First-principles data

| crystal | space group | theory | remark | calculated blueshift of the absorption onset from the bandgap [eV] | direct absorption edge (α = 10 μm⁻¹) [eV] | direct absorption coefficient at 589 nm [per μm] | ideal solar cell efficiency η (thickness L = 0.5 μm, direct absorption) [%] |
|---|---|---|---|---|---|---|---|
| rhombohedral In2 O5 Zn2 | R3m, No. 160 | r²SCAN shifted to the HSE06 gap | - | 0.11 | 3.41 | 0.00 | 10.9 |
| MnZrV2O6 | P1 | r²SCAN+U shifted to the HSE06 gap | - | 0.03 | 2.69 | 0.00 | 12.2 |
| AgFe(CO3)2 | R-3 | r²SCAN+U shifted to the HSE06 gap | - | 0.06 | 2.75 | 0.00 | 7.6 |
| orthorhombic Cu1 Fe1 O4 Rh1 | C222_1, No. 20 | r²SCAN+U shifted to the HSE06 gap | - | 0.22 | 2.19 | 0.00 | 17.9 |
| CrN | P63/mmc | r²SCAN shifted to the HSE06 gap | - | 0.06 | 2.57 | 0.00 | 12.1 |
| BaSn2S3 | Pm | r²SCAN+rVV10 shifted to the HSE06 gap | - | 0.14 | 2.12 | 9.5 | 28.6 |
| tetragonal Ba2 O6 V1 Zr1 | I4/mmm, No. 139 | r²SCAN+U shifted to the HSE06 gap | - | 1.43 | 4.29 | 0.00 | 1.5 |
| orthorhombic Cs1 K2 Mo1 S4 | Fmm2, No. 42 | r²SCAN+rVV10 shifted to the HSE06 gap | - | 0.18 | 1.17 | 5.3 | 18.8 |
| trigonal In1 Ir1 La1 O6 | P-31c, No. 163 | r²SCAN shifted to the HSE06 gap | - | 0.19 | 2.19 | 3.8 | 19.8 |
| Ca2ScMoO6 | C2/m | r²SCAN+U shifted to the HSE06 gap | - | 1.14 | 3.24 | 0.60 | 9.7 |
| KAg2Hg2F7 | Imm2 | r²SCAN shifted to the HSE06 gap | - | 0.41 | 3.93 | 0.00 | 11.6 |
| orthorhombic copper silver selenide | Pnma, No. 62 | r²SCAN shifted to the HSE06 gap | - | 0.01 | 1.90 | 11 | 25.4 |
| monoclinic U2CmO6 | Cc, No. 9 | r²SCAN+U shifted to the HSE06 gap | - | 0.16 | 2.83 | 4.1 | 23.7 |
| monoclinic K3 Pm1 Sb2 Te6 | C2/m, No. 12 | r²SCAN+rVV10 shifted to the HSE06 gap | 4f levels left out | 0.16 | 2.15 | 0.00 | 18.2 |
| alpha-manganese(II) telluride | - | r²SCAN shifted to the HSE06 gap | - | 0.85 | 2.36 | 0.00 | 10.0 |
| triclinic Li2 Mn1 O14 P4 V1 | P1, No. 1 | r²SCAN+U shifted to the HSE06 gap | - | 0.07 | 2.19 | 0.00 | 9.3 |
| triclinic C20H20I3N4O2Re | P-1, No. 2 | r²SCAN+rVV10 shifted to the HSE06 gap | - | 0.06 | 3.28 | 0.00 | 4.8 |
| monoclinic Ca2 Cs3 Pa1 Te6 | C2/m, No. 12 | r²SCAN+rVV10 shifted to the HSE06 gap | - | 0.10 | 2.70 | 0.00 | 11.7 |
| tetragonal C32H32ClN4O4Ru2 | I-4, No. 82 | r²SCAN+rVV10 shifted to the HSE06 gap | - | 0.31 | 2.65 | 0.00 | 4.9 |
| monoclinic aluminum monosulfide | C2/m, No. 12 | r²SCAN+rVV10 shifted to the HSE06 gap | - | 1.13 | 3.96 | 0.00 | 0.5 |
| orthorhombic KHgI3·H2O | Pna2_1, No. 33 | r²SCAN+rVV10 shifted to the HSE06 gap | - | 0.07 | 3.34 | 0.00 | 8.8 |
| trigonal Ca1 O6 Rh2 | P-31m, No. 162 | r²SCAN shifted to the HSE06 gap | - | 0.01 | 1.19 | 51 | 33.0 |
| C12H14N2O | P-1 | r²SCAN+rVV10 shifted to the HSE06 gap | - | 0.04 | 3.63 | 0.00 | 15.0 |
| monoclinic Ni1 O6 Te1 Zn2 | C2/c, No. 15 | r²SCAN+U shifted to the HSE06 gap | - | 0.91 | 4.35 | 0.00 | 3.4 |